* Rb2KLaCl6 (#14): r2SCAN+rVV10 Bader volume averaged over Rb sites 29.1 Å^3, Bader volume averaged over K sites 20.8 Å^3, Bader volume averaged over La sites 20.6 Å^3, Bader volume averaged over Cl sites 38.2 Å^3
* γ-Nb4N3 (I4/mmm): DFT-r2SCAN Bader volume averaged over Nb sites 13.1 Å^3, Bader volume averaged over N sites 10.3 Å^3
* Cu3Al (#123): DFT-r2SCAN Bader volume averaged over Cu sites 13.7 Å^3, Bader volume averaged over Al sites 7.3 Å^3
* C7H5FO3 (#14): r2SCAN+rVV10 Bader volume averaged over C sites 9.2 Å^3, Bader volume averaged over H sites 4.3 Å^3, Bader volume averaged over O sites 15.5 Å^3, Bader volume averaged over F sites 14.1 Å^3
* La2MgAu4Ga3 (P-4m2): DFT-r2SCAN Bader volume averaged over La sites 22.9 Å^3, Bader volume averaged over Mg sites 6.5 Å^3, Bader volume averaged over Au sites 27.8 Å^3, Bader volume averaged over Ga sites 16.5 Å^3
* ZrAl8C7 (#166): DFT-r2SCAN Bader volume averaged over Zr sites 11.2 Å^3, Bader volume averaged over Al sites 4.4 Å^3, Bader volume averaged over C sites 20.0 Å^3
* MgFeGeO4 (#74): r2SCAN+U Bader volume averaged over Mg sites 4.5 Å^3, Bader volume averaged over Fe sites 8.9 Å^3, Bader volume averaged over Ge sites 7.8 Å^3, Bader volume averaged over O sites 12.9 Å^3
* FeRh4Zn2Si (#123): DFT-r2SCAN Bader volume averaged over Fe sites 10.2 Å^3, Bader volume averaged over Rh sites 15.9 Å^3, Bader volume averaged over Zn sites 10.0 Å^3, Bader volume averaged over Si sites 10.4 Å^3